gaseous Al2(NEt2)2(tBu)2Cl2 in the saturated vapor over solid Al2(NEt2)2(tBu)2Cl2, hypothetical molecular crystal isostructural with the Ga analogue, space group P1̄, 1 f.u. per primitive cell by r2SCAN+rVV10//rev-vdW-DF2 (remark: the same calculation in rev-vdW-DF2 missed its lab check on differences between like compounds; melting and decomposition are ignored) => mole fraction in the saturated vapor at a total pressure of 1 Torr 1